CuAuSn (I4/mmm) by PBEsol => volume 17.8 Å³/atom
SnGeSeTe (P4mm) by PET-OMat-S (machine-learned potential) => volume 28.7 Å³/atom